Calculated properties

We ran LDA on LaYAgAl [P4mm] (remark: doubtful: it includes the strain energy of another functional's geometry) and found that its formation energy is -0.33 eV per atom.
When TlPbBr3(100) surface [Cmcm] (8.7 Å thick film) is calculated with LDA (remark: doubtful: it includes the strain energy of another functional's geometry), the surface energy is 0.26 J/m².
When Se_O in 2H delafossite CuAlO2 (1 of 16 replaced) is calculated with MACE-MPA-0+D3(BJ) (machine-learned potential), the substitution energy is 5.92 eV.
We ran r²SCAN on P_Sb in a sheet of BiSbSeTe2 (1 of 7 replaced) and found that its lattice constant a is 4.253 Å, its height between the outermost atoms is 7.166 Å, its mean distance from the doped site to its 6 nearest neighbours is 2.949 Å and its change in area per atom is -0.684 %.
When BaAl4O7 [P63/m] is calculated with r²SCAN, the mean electron effective mass is 0.49 electron masses.
We ran WC on Pd7Cu4In [P-1] and found that its density of states within about 0.4 eV of the Fermi level is 0.601 states/eV per atom.
We ran SOGGA on TaRu5Si4(110) surface [P4/mmm] (4.1 Å thick film) and found that its density of states within about 0.2 eV of the Fermi level is 0.862 states/eV per atom.
We ran HSE on the (010) surface of Ba2PdPH [P21/m] (6.6 Å film) and found that its ionization potential is 2.94 eV.
When SrAg2GeSi [I4mm] is calculated with LDA (remark: doubtful: it includes the strain energy of another functional's geometry), the formation energy is -0.37 eV per atom.
When LaPtGe2 [Cmcm] is calculated with SG4, the density of states within about 0.2 eV of the Fermi level is 0.376 states/eV per atom.
We ran GGA-PBEsol on V_Sb× in rock-salt LaSb [Fm-3m] (simulation box of 32 atoms) and found that its density of states within about 0.4 eV of the Fermi level is 0.333 states/eV per atom.
When HfTiSe3Te [P21/m] is calculated with r2SCAN+D3(BJ), the lattice constant a is 6.420 Å, the lattice constant b is 3.699 Å and the lattice constant c is 12.60 Å.
When a neutral Rh vacancy in Rh6BSn4 [P63/mmc] (44-atom cell, from the pure elements) is calculated with r²SCAN, the formation energy is 1.40 eV.
When Au8InSn2(100) surface [C2/m] (14.7 Å thick film) is calculated with GGA-PBEsol, the surface energy is 0.63 J/m².
We ran r²SCAN on RhAsTe(010) surface [P21/c] (12.3 Å thick film) and found that its ionization potential is 4.92 eV.
We ran r²SCAN on the (010) surface of orthorhombic Cu2GeSe3 [Imm2] (5.8 Å film) and found that its work function is 4.89 eV.
We ran HSE on a neutral F vacancy (site 2 of 3) in PdGaF6 [P-1] (32-atom cell, from the pure elements) (remark: doubtful: it includes the strain energy of another functional's geometry) and found that its formation energy is 1.54 eV.
When a neutral He interstitial in KAgRuCl6 [P312] (27-atom cell) is calculated with LDA, the calculated widest gap near the Fermi level is 1.384 eV and the calculated gap between filled and empty levels is 0.040 eV.
We ran PET-OMat-S (machine-learned potential) on Cu6AlSn [P-6m2] and found that its volume is 13.4 Å³ per atom.
We ran HSE on α-ThCl4(110) surface (9.1 Å thick film) and found that its calculated band gap is 5.64 eV.
When TiMoAl2(010) surface [Imm2] (6.3 Å thick film) is calculated with r²SCAN, the mean distance to the nearest neighbour is 2.647 Å, the distance between the film's outermost nuclei is 4.492 Å and the shortest distance between two atoms is 2.513 Å.
When V8Co [I4/mmm] is calculated with r²SCAN, the lattice constant a is 8.785 Å, the lattice constant c is 2.979 Å, the density is 6.739 g/cm³, the mean distance to the nearest neighbour is 2.534 Å and the shortest distance between two atoms is 2.532 Å.
When BeZn4S5 [R3m] is calculated with HISS, the calculated widest gap near the Fermi level is 4.285 eV and the calculated gap between filled and empty levels is 4.285 eV.
We ran HSE on Zn_Ca in pyrochlore Ca2Ta2O7 (1 of 8 replaced) and found that its calculated widest gap near the Fermi level is 4.051 eV and its calculated gap between filled and empty levels is 4.051 eV.
When La4ZnCdAs8 [I-42m] is calculated with vdW-DF, the density of states within about 0.4 eV of the Fermi level is 0.262 states/eV per atom.
When Sc3Se2S(001) surface [Immm] (17.1 Å thick film) is calculated with HISS, the work function is 2.97 eV.
We ran r²SCAN on an atomically thin sheet of MnTa2F12 and found that its ionization potential is 7.53 eV.
When Co3Al(11-20) surface [P-6m2] (7.7 Å thick film) is calculated with GGA-PBEsol, the density of states within about 0.2 eV of the Fermi level is 0.975 states/eV per atom, the spin polarisation near the Fermi level is -57.75 % and the largest spin moment on one atom is 1.857 μB.
When Ba2CdZnO2S2(11-20) surface [P3m1] (10.2 Å thick film) is calculated with HISS, the electron affinity is 1.63 eV.
When Y2Ni2Cu3(100) surface [C2/m] (8.8 Å thick film) is calculated with GGA-PBEsol, the density of states within about 0.2 eV of the Fermi level is 0.581 states/eV per atom.
When an atomically thin sheet of NiSe2 [P-3m1] (2-layer) is calculated with LDA, the density of states within about 0.2 eV of the Fermi level is 0.485 states/eV per atom.
We ran r²SCAN on Li_i× in rock-salt GaP (simulation box of 32 atoms) and found that its density of states within about 0.4 eV of the Fermi level is 0.400 states/eV per atom.